{"formula": "gas-phase DEA channel SiCl2(thf) + e⁻ → SiCl2⁻ + THF", "case": "thf: tetrahydrofuran", "xc": "r2SCAN-D4//ωB97X-D3(BJ)", "remark": "not checked against measurements", "thermochemical threshold Eth(0 K) [eV]": -0.53}
{"formula": "V_O near the a-Al2O3/a-In3GaZn2O8 interface", "case": "6.7 Å into the amorphous In3GaZn2O8 from interface 2, total charge +1, reaction: H in the O vacancy → the vacancy + H on a nearby anion", "xc": "HISS + transition-state theory with a kT/h prefactor", "remark": "one path at one site in one model; not checked against measurements", "lg(kf/s⁻¹), ZPE-corrected, at 125 °C": 6.9, "lg(kf/s⁻¹), ZPE-corrected, at 400 °C": 9.6}
{"formula": "gaseous BeO", "case": "name: beryllium monoxide", "xc": "ωB97M-V//ωB97X-D3(BJ)", "E(cation//cation) − E(cation//neutral) [eV]": -0.20, "energy change on structural relaxation of the anion after vertical electron attachment [eV]": -0.03}
{"formula": "pre-reactive complex for gas-phase ligand exchange between MoI4 and Si2H6 to form MoHI3 and SiH3SiH2I", "case": "triplet", "xc": "ωB97X-D3(BJ)", "entropy relative to the separated reactants at 298 K and 1 bar [J/(mol K)]": -125.1, "q_Hirshfeld (first reactant fragment) [e]": 0.10, "summed atomic spin populations Σρ_spin of the reactant 1 fragment": 1.99}
{"formula": "SiCH3* + H* → CH4* + Si* on the Si-terminated PtSi(011) surface (b < a < c)", "xc": "harmonic transition-state theory on optB88-vdW//rev-vdW-DF2", "remark": "the same calculation in rev-vdW-DF2 missed its lab check on barriers", "log10 of the forward rate coefficient in s⁻¹ per surface site at 200 °C, for unit coverages of the reactants": -8.6, "log10 of the forward rate coefficient in s⁻¹ per surface site at 300 °C, for unit coverages of the reactants": -4.9, "log10 of the forward rate coefficient in s⁻¹ per surface site at 400 °C, for unit coverages of the reactants": -2.3, "lg(k_rev/s⁻¹) at 300 °C, site-normalised, unit coverages": -0.7}
{"formula": "AlMe2Cl adsorbed on α-quartz SiO2(0001) with 9.7 F per nm²", "case": "coverage 0.70 per nm², intact", "xc": "RPA@PBEsol//r2SCAN+rVV10", "remark": "not checked against measurements; counts from the monomer, though the vapour can be largely dimers; at best metastable, as a reacted form is lower in r2SCAN+rVV10", "binding energy to the surface (negative if bound) [eV]": -0.37}
{"formula": "InGaZnO4 (R3m) with Si on 4% of the In sites (4.9×10²⁰ cm⁻³)", "case": "crystal with Ga and Zn in separate layers, periodic array of neutral dopants, at the undoped r2SCAN lattice, no spin-orbit coupling", "xc": "r²SCAN", "remark": "not checked against measurements", "ΔEV on doping (host-core aligned) [eV]": 0.003, "spectral weight PKm(k) of the valence band edge state [%]": 98, "proportion of the VBM wavefunction residing on Si [%]": 0.0, "doping-induced conduction band edge shift (aligned at the host cores) [eV]": -0.046, "fraction of spectral weight preserved at the conduction band edge [%]": 99, "Si-projected weight of the conduction-band edge [%]": 0.6}
{"formula": "antipolar orthorhombic Hf0.5Zr0.5O2 (Pbca) with 6.25 cat.% Y, 3.12 cat.% Ge and charge-compensating oxygen vacancies (1.56% of O sites)", "case": "stress-free, one quasi-random Zr15Hf14Y2GeO63 cell", "xc": "r2SCAN+rVV10", "remark": "not checked against measurements", "energy relative to the polar o-phase (Pca2_1) [meV per formula unit]": -10.6}